Calculated properties

- elementary step Rh(CO)2* + * → Rh(CO)* + CO* on Rh(111): harmonic transition-state theory on optB88-vdW//rev-vdW-DF2 (remark: the same calculation in rev-vdW-DF2 missed its lab check on barriers) log₁₀ of the forward rate constant k_f (s⁻¹) at 200 °C 10.6, log₁₀ of the forward rate constant k_f (s⁻¹) at 300 °C 11.0, log₁₀ of the forward rate constant k_f (s⁻¹) at 400 °C 11.4, log10 of the site-normalized backward rate constant in s⁻¹ at unit coverages, 300 °C 11.6
- bond scission of adsorbed CH3NH that gives CH2NH* and H* on ruthenium (0001): r2SCAN+rVV10//rev-vdW-DF2 (remark: the same calculation in rev-vdW-DF2 missed its lab check) activation energy (E_a) relative to the adsorbed reactant state 0.51 eV
- rutile GeO2 in P42/mnm, F on O's site next to a vacancy of Ge, charge -2, spin 1/2, about Cs symmetry, nucleus: O with 2 Ge at 1.91 Å, with the most spin: DD-PBE0 on HSE06 geometries Fermi contact hyperfine coupling a_iso of ¹⁷O -50.9 MHz, electron–nuclear dipolar coupling constant T for ¹⁷O (A∥ = A_iso + 2T) -133 MHz, ¹⁷O NQCC -13.5 MHz, Voronoi spin population of the atom 0.893 electrons
- non-crystalline InGaZnO4, Ga atom (with a share of the trapped electrons; neighbours O at 1.81, 1.83 and 1.96 Å; nearest metal Ga at 2.60 Å; 1.56 Å from the defect) at an O vacancy (charge 0; the missing O was bonded to 2 Ga and 1 Zn; nearest metals Ga at 1.6 Å, Ga at 1.6 Å, Zn at 2.0 Å, Zn at 3.8 Å and In at 3.8 Å): r2SCAN (remark: a learned potential made the glass) defect-induced increase in the s-electron population of the atom's sphere 0.06
- aqueous half-reaction [Fe(NH3)6]³⁺ + e⁻ ⇌ [Fe(NH3)6]²⁺: ωB97M-V/SMD//B3LYP-D4 with no outer waters and a literature proton hydration energy (remark: this method missed its lab check; the method's mean absolute error on like measurements is 0.49 V) E° vs SHE 0.97 V
- surface step Al(CH3)2Cl2* + Ti(CH3)Cl2* → Ti(CH3)2Cl2* + Al(CH3)Cl2* on the aluminum-terminated (110) face of Al3Ti: rev-vdW-DF2 (remark: this method puts whole depositions too far uphill) ΔE_rxn (species adsorbed separately) -0.65 eV
- single Cu atom on a suspended 1T-PtSe2 monolayer containing a single Pt vacancy: HSE06+rVV10 on r2SCAN+rVV10 geometries (remark: not checked against measurements; may not be converged; a trap on the path costs more to leave; from below, a trap on the path costs more to leave; leaving the opening costs more; this method shows no barrier at that structure) energy barrier for penetration through the sheet from above, measured from the landing site -0.15 eV
- amorphous In-Ga-Zn oxide (In:Ga:Zn = 10:1:1), In atom (bonded to 4 O and 1 H; to 6 O without the defect; 1.94 Å from the defect) at an O vacancy holding one H (charge +1; as H on metal; the missing O was bonded to 3 In; nearest metals In at 2.0 Å, In at 2.3 Å, In at 2.4 Å, In at 3.1 Å and In at 3.6 Å): r2SCAN (remark: not checked against measurements; a learned potential made the glass; without the cell's charged background, about 0.2 eV higher per unit of positive charge; with the core hole its sign may differ) ΔE_B(In 1s, initial state) with respect to the pristine-film In average 0.48 eV, In 1s binding energy shift in the initial-state approximation, relative to the same atom without the defect 0.22 eV
- clean TiN(100) vs. a-SiO2 with 4.1 OH/nm², initial uptake of RuO4 after the inhibitor butylphosphonic acid (100 Pa; a layer with a one-molecule gap in each cell wherever it stays), precursor gas at 10 Pa: transition-state theory on r2SCAN+rVV10 (no better than guessing on published processes) (remark: this method missed its lab check on sticking probabilities; first steps on ideal surfaces, not a film's selectivity; one patch of a glass that a learned potential made; the slab has a lower form; this approach missed its lab check on selectivity; uptake on TiN(100) is rough) log10 of the uptake rate ratio, TiN(100) versus SiO2, 150 °C 9.6, log10 of the uptake rate ratio, TiN(100) versus SiO2, 250 °C 8.5, log10 of the uptake rate ratio, TiN(100) versus SiO2, 350 °C 7.6
- rutile TiO2 with 1 La for Ti and 1 interstitial Li in 8 formula units, lowest arrangement found, stress-free, space group P1: r2SCAN+rVV10 (remark: not checked against measurements; the rutile cell is partly reconstructed) calculated VBM–CBM gap 3.1 eV
- HfZrO4 in Pc, Ti on Hf's site, polar orthorhombic phase, Hf and Zr in alternate (001) planes, charge -1, spin 1/2, about C1 symmetry, nucleus: Hf with 7 O at 2.04 to 2.30 Å, 3.75 Å from the atom with the most spin: r2SCAN on HSE06 geometries (remark: hardly checked against measurements for such a metal; the isotropic part lacks core polarization) isotropic hyperfine coupling constant of ¹⁷⁷Hf 1.07 MHz, dipolar ¹⁷⁷Hf hyperfine coupling constant T (A∥ = a_iso + 2T) 0.17 MHz
- In-Ga-Zn oxide (amorphous, 2:1:1 metal atomic ratio), O atom (bonded to 2 In, 1 Ga and 1 Zn; 2.93 Å from the defect) at an O vacancy (charge +2; the missing O was bonded to 2 In, 1 Ga and 1 Zn; nearest metals In at 2.1 Å, Zn at 2.4 Å, Ga at 2.4 Å, In at 2.7 Å and In at 3.5 Å): r2SCAN (remark: such values missed their lab check; a learned potential made the glass; the structure isn't a minimum in HSE06) C_Q(¹⁷O) -1.15 MHz, quadrupolar asymmetry parameter η_Q 0.51
- In-Ga-Zn oxide (amorphous, 2:2:1 metal atomic ratio), Zn atom (bonded to 5 O; 3.95 Å from the defect) at interstitial H (charge -1; as H on metal; nearest metals Ga at 1.6 Å, In at 2.5 Å, Zn at 3.3 Å, Zn at 3.3 Å and In at 3.3 Å): r2SCAN (remark: such values missed their lab check; a learned potential made the glass; usually not the lowest form at this charge) C_Q(⁶⁷Zn) 8.0 MHz, quadrupolar asymmetry parameter η_Q 0.54
- bare WC(0001), ending in W, recoil ejection of C from the surface, C sitting 1.35 Å below the top atom, 6-fold coordinated to substrate W, kicked straight out along the normal, lateral cell area 0.88 nm², 0 K: r2SCAN mean length of its C-W bonds to the surface (before the kick) 2.18 Å, q(C) of the kicked atom (Bader partitioning, before recoil) -1.23 e, average net atomic charge (Bader) per W atom bonded to it before the recoil is applied 0.93 e
- aqueous reaction of water with the SiO2 model cluster Si(OSiH3)(OH)2-OSiH3 that breaks the Si–O bond, extra explicit H2O: 3, medium: pure water, mechanism: associative: PBE0-D3(BJ)/SMD//B3LYP-D4 (remark: this method missed its lab check; in ωB97M-V/SMD it lies below a neighboring minimum, so is no barrier from that side) Gibbs free energy of the first transition state (Si-O bond formation) relative to the separated reactants at 25 °C 54.1 kJ mol⁻¹, ΔG(separated reactants → TS2) at 25 °C with 2 H transfers in TS2 79.1 kJ mol⁻¹, G_rel of the 3rd TS (H transfer, T = 25 °C, zero at separated reactants) 75.9 kJ mol⁻¹, G_rel of the 4th TS (Si–O bond-breaking step, 25 °C, separated reactants as reference) 80.1 kJ mol⁻¹
- amorphous In-Ga-Zn oxide (In:Ga:Zn = 3:1:2), O atom (bonded to 1 In, 1 Ga and 1 Zn; 2.91 Å from the defect) at interstitial H (charge +1; as a hydroxyl; nearest metals Ga at 2.4 Å, In at 2.6 Å, In at 2.6 Å, Zn at 2.7 Å and In at 2.8 Å): r2SCAN (remark: not checked against measurements; a learned potential made the glass; without the cell's charged background, about 0.2 eV higher per unit of positive charge; with the core hole its sign may differ) ΔE_B(O 1s, initial state) with respect to the pristine-film O average 0.18 eV, O 1s binding energy shift in the initial-state approximation, relative to the same atom without the defect 0.13 eV
- the reaction C2H6* → 2 CH3* on Si-terminated CoSi2(111): optB88-vdW//rev-vdW-DF2 (remark: not checked against measurements) ΔE_rxn (species adsorbed separately) -0.27 eV
- F-terminated α-Al2O3(0001) (15.3 F/nm²), ligand transfer F* + Ga(CH3)3 → CH3* + GaF(CH3)2, which hands CH3 to a top Al atom (originally bonded to 3 O and 3 F), 1.37 nm² supercell: RPBE//r2SCAN+rVV10 (remark: r2SCAN+rVV10 missed its lab check on barriers; other bonds change too) reverse activation barrier relative to the adsorbed products 0.77 eV, E_a,overall (largest rise from any state to a later one, incl. desorption) 2.16 eV
- amorphous Si3N4 bearing 4.3 NH2 groups and 4.3 NH groups per square nanometer, C atom (in C4H8O; bonded to H, O and C, and to N of the surface) of reacted butanal (inserted into a surface Si-N bond), adsorbate coverage of 0.86 per nm²: HSE06 ΔSCF on r2SCAN+rVV10 geometries (remark: its lab check passed, but had no case like this; one small patch, and a learned potential made the glass; the surface is metastable, as it has a lower form; other products may be lower) C 1s core ionization energy (relative to the vacuum level of the surface with no adsorbate, calibrated using one experimental peak) 291.02 eV
- isolated neutral Ni–Cu atom pair, lowest-energy electronic solution found, vs. two non-interacting atoms: scalar-relativistic CCSD(T) (remark: not checked against measurements; less sure, as one determinant describes the pair poorly) pair interaction energy at an interatomic distance of 1.2 Å 30.58 eV
- [Hf(C6H4O2)(OH)3(H2O)]⁻ in aqueous solution, distorted octahedral, singlet, ligand bound by 2 phenolic O; ligand, in any protonation state: catecholate: ωB97M-V/SMD//B3LYP-D4 with no outer waters lowest Wiberg bond order from Hf to the ligand's phenolic O 0.53, highest Wiberg bond order from Hf to the ligand's phenolic O 0.55, smallest Wiberg bond order among the Hf–OH bonds 0.76, maximum hafnium–hydroxide bond order (Wiberg) 0.80, Hf–OH₂ bond order (Wiberg) 0.26
- the CsCl-type IrAl(110) / 3.2 O atoms per nm² / CsCl-type IrAl(110) junction, listed from the bottom up, close-packed rows parallel: RPBE (remark: the same calculation in r2SCAN missed its lab check; an idealized interface; the parted faces rebuild) work of separation W_sep at the weakest plane 2.97 J/m²
- bare Mo(110), bis(cyclopentadienyl)dihydridomolybdenum adsorbed on a full inhibitor layer of acetic acid (bound by AcOH → C2H3O* + O* + ½ H2; 3.9 per nm²), less one molecule per cell,, 1.54 nm² cell: transition-state theory on rev-vdW-DF2//r2SCAN+rVV10 (remark: not checked against measurements; with estimated vibrations) Arrhenius E_a for molecular desorption at 250 °C 1.16 eV, decadic logarithm of the molecular desorption rate constant in s⁻¹ at 150 °C 4.7, decadic logarithm of the molecular desorption rate constant in s⁻¹ at 250 °C 7.4, decadic logarithm of the molecular desorption rate constant in s⁻¹ at 350 °C 9.1
- P-on-Si substitutional defect at a C11b MoSi2 (112)/[1-10] symmetric tilt boundary, 1.22 solute atoms/nm²: r2SCAN minimum P-Si distance 2.27 Å, minimum P-Mo distance 2.39 Å, Q_Bader of solute P -1.02 e, expansion normal to the boundary relative to the clean boundary -0.05 Å